{"compound": "bare Ru(0001) surface", "system": "surface Ru atom (bonded to 9 Ru, and to Zn of the adsorbate; level with the adsorbate-free surface's top heavy atom; one of 3 alike) beside the adsorbed product of the step ZnEt* → Zn* + Et* (earlier: ZnEt2 dissociates at its bond to Et), coverage 0.99 × 10¹⁴ cm⁻²", "method": "r2SCAN+rVV10", "remark": "the product may have lower forms", "shortest Ru-Ru bond distance [Å]": 2.56, "Ru-Ru bond length (max) [Å]": 2.81, "length of the Ru-Zn bond to the adsorbed species [Å]": 2.55}